Calculated properties

DFT (PBEsol) gives orthorhombic CoPt₂NiAl₄ in Amm2 (+3% biaxial strain in the (001) plane) a distance from aluminum to the furthest atom in its first coordination sphere of 3.108 Å and an out-of-plane strain ε_⊥ for the (001) orientation of -2.945 %.
DFT (PBE) predicts that rhombohedral ScInO₃ in R32 (+3% biaxial strain in the (0001) plane, other dimensions held) (remark: doubtful) has a hole effective mass (harmonic mean over directions) of 1.629 m0.
PET-MAD-S 1.6 (machine-learned potential) predicts that klockmannite CuSe in P6₃/mmc (+1% biaxial strain in the (0001) plane) has a total energy per atom referenced to zero strain of 2.259 meV per atom and a mean in-plane stress (negative in compression) of 1.780 GPa.
DFT (PBE) gives monoclinic W₃Mo₂CrN₆ in C2/m (+2.4% biaxial strain in the (001) plane) a distance from nitrogen to the furthest atom in its first coordination sphere of 2.323 Å and an out-of-plane strain ε_⊥ for the (001) orientation of -1.550 %.